{"formula": "EuTe", "sg": "Fm-3m", "case": "-2% uniaxial strain parallel to [111]", "xc": "DFT (PBE)", "mean Fermi velocity [10⁵ m/s]": 1.665, "largest spin moment on one atom [μB]": 6.791, "observed": "unstrained EuTe (NaCl type, Fm-3m): ordered moment = 6.94 μB (for Eu, extrapolated to 0 K)"}
{"formula": "ZrHfN2", "sg": "C2/m", "case": "ordered, space group C2/m", "xc": "DFT (r2SCAN)", "formation energy [eV/atom]": -2.0}
{"formula": "MoTaS4", "sg": "P-6m2", "xc": "PBE+D3(BJ)", "formation energy [eV/atom]": -1.1}
{"formula": "Cd3HgS2Se2", "sg": "P3m1", "xc": "DFT (PBEsol)", "elastic constant C33 [GPa]": 87.81, "elastic constant C44 [GPa]": 13.38, "Poisson's ratio (Hill average)": 0.370, "longitudinal speed of sound in a polycrystal [km/s]": 3.615, "transverse speed of sound in a polycrystal [km/s]": 1.640, "elastic Debye temperature [K]": 184.3}
{"formula": "W2Ta2ZrC5", "sg": "Imm2", "xc": "DFT (r2SCAN)", "density of states within about 0.2 eV of the Fermi level [states/eV per atom]": 0.391}
{"formula": "YTaO4", "sg": "P-4m2", "xc": "GW (G0W0@PBEsol)", "calculated band gap [eV]": 3.8, "observed": "YTaO4 (phase not stated): optical gap = 5.0 eV (luminescence excitation spectrum)"}
{"formula": "HfWO5", "sg": "I4mm", "case": "at 20 GPa", "xc": "r2SCAN+SOC", "volume [Å³/atom]": 14}
{"formula": "AlInSb2", "sg": "P-4m2", "xc": "DFT (PBEsol)", "hole mass (harmonic mean over directions) [m_e]": 0.088}